Computed values

LC-ωPBE-D3(BJ)/SMD//B3LYP-D4 run on oxidation of the Si–H bond in the silicon cluster model Si(SiH3)3–H by HO2⁻ in aqueous solution, 6 further explicit waters, etchant at 1 mol/L, an alternative to the lowest path found, multistep oxidation (remark: this method missed its lab check) finished: Gibbs energy barrier at 25 °C (largest rise from the reactants or any minimum reached first) = 134.3 kJ/mol
rev-vdW-DF2 run on the reaction CH2C(CH2)NC* → CH2CCH2* + CN* on Ni-terminated δ-Ni2Si(100) (axes b < a < c) precovered with 8.6 SiCl per nm², 1.05 nm² cell (remark: this method missed its lab check on clean surfaces' barriers; the layer has a lower arrangement that the search missed; the layer rearranges into a higher form than its reference, and a lower one may exist; it binds differently on the clean surface) finished: energy of the transition state less that on the clean surface, both relative to the gas = 3.50 eV
B3LYP-D4/C-PCM with no outer waters run on aqueous species Mn(C3H4N2)2(H2O)5²⁺, pentagonal bipyramidal, sextet, ligand bound by 2 ring N, protonated at ring N ×2; ligand, in any protonation state: pyrazole finished: O-H bond length of the most positive H = 0.970 Å, zero-point energy = 698.6 kJ/mol, coordination number of Mn = 7
RPBE//r2SCAN+rVV10 run on α-AlF3(11-20) surface, ligand transfer F* + AlCl(CH3)2 → Cl* + AlF(CH3)2, which hands Cl to a top Al atom (originally bonded to 5 F), 1.39 nm² cell (remark: not checked against measurements) finished: adsorption energy before reaction (negative if bound) = -0.93 eV, reaction energy (from the separated reactants to the separated products) = 0.16 eV, reaction energy (from the separated reactants to the adsorbed products, before desorption) = -0.81 eV, desorption energy of the gaseous product = 0.98 eV
PBEsol on HSE06 geometries run on monoclinic HfO2 (space group P21/c), Sn on Hf's site next to Sn on Hf's site, charge +1, spin 1/2, about C1 symmetry, nucleus: O with 2 Sn at 2.05 to 2.10 Å and 1 Hf at 2.10 Å, 2.7 Å from the atom with the most spin (remark: the sign means little, as η is near 1) finished: quadrupole coupling eQVzz/h of ¹⁷O = 2.58 MHz
PBEsol ΔSCF on r2SCAN+rVV10 geometries run on hydroxylated m-ZrO2(001) slab with 7.5 bridge-bonded OH per nm² of surface, C atom (in C5H7O2; bonded to O and 2 C; one of 2 alike) of reacted acetylacetone (enol) (split into C5H7O2 (on Zr) and H (on O)), coverage 0.93 per nm² (remark: not checked against measurements; other products may be lower) finished: core-level C 1s binding-energy shift (relative to C bonded to O and 2 C in gaseous Hacac, C-O 1.25 Å, C-C 1.43 to 1.50 Å) = -1.16 eV
RPBE on rescaled r2SCAN geometries run on Ta2N (space group P-3m1, No. 164), unsupported 1.78-nm-thick nanosheet with (10-10) faces, made, 20 atomic layers, both faces Ta-terminated and cut 0.89 Å above the next Ta layer (remark: functionals differ widely on its moments) finished: largest atomic magnetic moment = 0.00 μB
HSE06 run on α-Al2O3 (space group R-3c, No. 167), Si_Al-H_i, net spin 1 μB at charge -1 and 0 μB at charge -2, in a metastable form at charge -1 (remark: it has rearranged away from the named sites; such energies were too low in their lab check) finished: vertical photoionization energy (electron release from charge -2) = 3.83 eV, vertical emission energy if radiative (hole capture at charge -2) = 4.28 eV
r2SCAN ΔSCF run on zircon-type HfSiO4, F_O-Y_Hf, charge 0, atom: Y with 7 O at 2.15 to 2.39 Å and 1 F at 2.32 Å, part of the defect (remark: such values missed their lab check, which had only other elements) finished: core-level Y 3d binding-energy shift (relative to Y on Hf's site at charge -1) = 0.63 eV, initial-state part of the Y 3d shift (relative to Y on Hf's site at charge -1) = 0.63 eV, final-state (screening) part of the Y 3d shift (relative to Y on Hf's site at charge -1) = 0.00 eV
LDA on r2SCAN+rVV10 geometries run on ferroelectric Pca2_1 ZrO2(001) film sandwiched between Ti-terminated TiN(111) electrodes under short-circuit conditions, 8 cation planes thick, rock-salt TiN strained to fit the film, abrupt single-domain model, polarization counted from cubic fluorite, with 1 O removed for each outermost cation at its top interface, polarized toward the top interface (remark: not checked against measurements; a band edge is near the Fermi level in r2SCAN+rVV10, so carriers may spill into the film; electrons in the film probably pin an interface's barrier; the film became distorted at an interface; a band edge is near the Fermi level in r2SCAN+rVV10, so carriers may spill into the film in the reference capacitor; electrons in the film probably pin an interface's barrier in the reference capacitor) finished: shift of the top interface's electron barrier from the stoichiometric interface's = -0.09 eV
r2SCAN run on amorphous In-Ga-Zn oxide (In:Ga:Zn = 2:1:1), H that isn't a hydroxyl's at an O vacancy holding one H (charge 0; with one electron trapped on metals) (remark: not checked against measurements; a learned potential made the glass; such forms are almost never the stable ones; some sites may ionize in a larger cell; some sites ionize in HSE06; some sites have a separate and much higher structure than the next lower charge's) finished: isotropic ¹H hyperfine coupling (mean over 12 sites) = 91 MHz, isotropic ¹H hyperfine coupling (lowest of 12 sites) = 7.0 MHz, isotropic ¹H hyperfine coupling (highest of 12 sites) = 238 MHz, scatter (1σ) of the isotropic ¹H hyperfine coupling (over 12 sites) = 80 MHz
r2SCAN run on amorphous Ga-Zn oxide (Ga:Zn = 1:1), O atom (bonded to 2 Ga and 1 Zn; 3.78 Å from the defect) at interstitial H (charge +1; as a hydroxyl; nearest metals Ga at 2.4 Å, Zn at 2.5 Å, Ga at 2.6 Å, Zn at 3.1 Å and Zn at 3.1 Å) (remark: not checked against measurements; a learned potential made the glass; includes a lasting rearrangement of the glass; without the cell's charged background, about 0.2 eV higher per unit of positive charge; with the core hole its sign may differ) finished: initial-state O 1s binding-energy shift (relative to its element's mean in the defect-free film) = 0.12 eV, initial-state O 1s binding-energy shift (relative to the same atom without the defect) = 0.04 eV
r2SCAN+rVV10 run on SiMe3Cl adsorbed on fluorinated bixbyite In2O3(111), with 10.1 F per nm², coverage 0.56 per nm², intact (remark: one of several forms of this termination; at best metastable, as a reacted form is lower in r2SCAN+rVV10) finished: shortest bond from adsorbate Cl to surface In = 2.68 Å, largest change in Si-Cl bond length on adsorption = 0.074 Å, largest change in Si-C bond length on adsorption = -0.013 Å
r2SCAN on HSE06 geometries run on AlN, Hf_Al-Hf_Al, charge -1, spin 1/2, about Cs symmetry, nucleus: Al with 4 N at 1.86 to 1.90 Å, 3.3 Å from the atom with the most spin, mean of 2 alike (remark: the isotropic part lacks core polarization) finished: isotropic ²⁷Al hyperfine coupling a = 18.2 MHz, axial ²⁷Al hyperfine coupling b (A∥ = a + 2b) = 1.36 MHz
r2SCAN ΔSCF on r2SCAN+rVV10 geometries run on bare, distorted (100) surface of cubic TaN, Mg atom (bonded to 7 C, and to N of the surface) of intact adsorbed MgCp2, coverage 0.65 per nm² (remark: its lab check passed, but had no case like this; the thin slab distorts; the surface is metastable, as it has a lower form; partly dissociated, with a bond stretched by over 18%; the slab is probably too thin, so it may be 0.4 eV off; its calibration, in a metal, may not carry over) finished: core-level Mg 2p3/2 binding energy (from the Fermi level, calibrated to one measured line) = 51.57 eV
r2SCAN ΔSCF run on GaAs, Mg_Ga-Li_i, charge 0, atom: Mg with 4 As at 2.52 to 2.60 Å and 1 Li at 2.89 Å, part of the defect (remark: such values missed their lab check, which had only other elements; one k-point can split like atoms by about 0.3 eV; the frozen core may make Mg's shifts 10 to 20% too large) finished: core-level Mg 2p binding-energy shift (relative to Mg on Ga's site at charge -1) = 0.36 eV, initial-state part of the Mg 2p shift (relative to Mg on Ga's site at charge -1) = 0.37 eV, final-state (screening) part of the Mg 2p shift (relative to Mg on Ga's site at charge -1) = -0.01 eV